DFT results

When a substitutional aluminum impurity at the gallium site (site 2 of 3) in InGa<sub>3</sub>S<sub>4</sub> in P3m1 (1 out of 12) is calculated with HSE06@PBE, the calculated widest gap near the Fermi level is 2.125 eV and the calculated gap between filled and empty levels is 2.125 eV.